{"compound": "amorphous InGaZnO₄ quenched at 3 K/ps", "system": "Zn atom (bonded to 3 O; to 4 O without the defect; 2.18 Å from the defect) at an O vacancy (charge 0; the missing O was bonded to 1 In, 1 Ga and 2 Zn; nearest metals In at 1.5 Å, Ga at 1.8 Å, Zn at 2.2 Å, Zn at 2.7 Å and Ga at 3.5 Å)", "method": "r2SCAN", "remark": "such values missed their lab check; a learned potential made the glass; includes a lasting rearrangement of the glass", "electric quadrupole interaction constant C_Q(⁶⁷Zn) [MHz]": -35.1, "electric field gradient asymmetry parameter": 0.88}